DFT results

We ran r2SCAN on a Zn atom (bonded to 4 O; 2.27 Å from the defect) at an O vacancy holding one H (charge +1; as H on metal; the missing O was bonded to 1 Ga and 2 Zn; nearest metals Ga at 1.7 Å, Zn at 2.2 Å, Zn at 2.3 Å, Ga at 3.2 Å and Ga at 3.4 Å) in InGaZnO$_4$ (amorphous) (remark: not checked against measurements; a learned potential made the glass; without the cell's charged background, about 0.2 eV higher per unit of positive charge; with the core hole its sign may differ) and found that its initial-state Zn 1s core-level shift (CLS) from the mean Zn binding energy in the defect-free film is 0.69 eV and its initial-state ΔBE(Zn 1s) vs. the same atom without the defect is 0.99 eV.